Simulation summary

orthorhombic Sn5C4O (Immm, orthorhombic), -1.5% biaxial strain in the (001) plane by hybrid DFT (HSE06) → computed band gap 0.00 eV
Sr2HgPAs (Cmc21) by LC-ωPBE → computed band gap 5.17 eV
monoclinic TiMo3W2PtIr (Pm, monoclinic) by hybrid DFT (HSE06) → computed band gap 0.00 eV
trigonal Mg4Hg2STe5 (P3m1, trigonal), at 2 GPa by hybrid DFT (HSE06) → computed band gap 0.00 eV
monoclinic CeAs5 (P2_1/m, monoclinic) by HISS → computed band gap 0.00 eV
trigonal PbCd3SSe3 (P3m1, trigonal) by MS0 → computed band gap 1.43 eV
rhombohedral PbIn2SnO6 (R-3, rhombohedral), at 1.5 GPa by hybrid DFT (HSE06) → computed band gap 3.09 eV
rhombohedral Na2ScInCl6 (R3, rhombohedral), +2.25% uniaxial strain along [1-100] by mTASK → computed band gap 3.60 eV
Ba2Ca2AsBiS (I4mm), on the lattice of Ba2Ca2SbBiS by HSE03 → computed band gap 0.94 eV
NiMoF6 (R-3), +1.2% uniaxial strain along [0001] by hybrid DFT (HSE06) → computed band gap 2.31 eV
gamma-MnO2 (C2/m) by DFT (r2SCAN) (remark: not the ground state) → computed band gap 1.14 eV; vs experimental value: MnO2 (β): band gap 0.26 eV (thermal gap from intrinsic conduction, intrinsic conductivity vs temperature)
tetragonal CaLaRu4Ge4 (P4/mmm, tetragonal), on the lattice of CaLaCo4Ge4 by PBEsol+DMFT → computed band gap 0.00 eV
triclinic C10H10Cl2CdN6O2 (P-1, triclinic) by HSE06+D3(BJ) → computed band gap 3.80 eV
rhombohedral Mo3Ru3Ga2 (R3m, rhombohedral), +1% biaxial strain in the (0001) plane by mBEEF → computed band gap 0.00 eV
monoclinic Cs2NiIClBr2 (Pm, monoclinic) by RS-DDH → computed band gap 4.29 eV
monoclinic Cu2SO3 (P2_1/c, monoclinic), +1.6% biaxial strain in the (010) plane by DFT (r2SCAN) → computed band gap 2.08 eV